Ru2O5 in C2/m by HSE06 -> computed minimum direct band gap 2.01 eV
Y5Au2Te2 in Cmce, #64 by r2SCAN+rVV10 -> mean Y Bader volume 17.1 Å³, mean Au Bader volume 35.8 Å³, mean Te Bader volume 42.3 Å³